At the r²SCAN+rVV10 level, orthorhombic La4BiAs2 (Cmcm) shows a closest La–As contact distance of 2.95 angstrom and a closest La–Bi contact distance of 3.26 angstrom.
At the DFT (r2SCAN) level, trigonal CePdSbH (P3m1) shows a heat of formation of -0.93 eV/atom.